{"formula": "YPt6Sb", "sg": "No. 123", "xc": "r2SCAN", "ρλ along the worst axis [×10⁻¹⁶ Ω m²]": 29.6}
{"formula": "VCo5Ni6", "sg": "No. 71", "xc": "r2SCAN", "ρλ along the worst axis [×10⁻¹⁶ Ω m²]": 14.6, "degree of spin polarization of the current [%]": 18}
{"formula": "CrCoAl5", "sg": "No. 123", "xc": "r2SCAN", "ρλ along the worst axis [×10⁻¹⁶ Ω m²]": 18.6, "degree of spin polarization of the current [%]": 24}
{"formula": "Nb2IrAu", "sg": "No. 123", "xc": "r2SCAN", "ρλ along the worst axis [×10⁻¹⁶ Ω m²]": 16.6}